First-principles data

SnO$_{2}$ in P4$_{2}$/mnm (rutile-type structure, in shear on (001) along [010], other stresses relaxed) was studied in RPBE (remark: the same calculation in r2SCAN missed its lab check), where its ideal shear strength (first peak of the true stress) equals 21.8 GPa. ZrN in Fm$\bar{3}$m (in shear on (001) along [100], other stresses relaxed) was studied in DFT-PBEsol (remark: the same calculation in r2SCAN missed its lab check), where its ideal shear strength (first peak of the true stress) equals 33.4 GPa.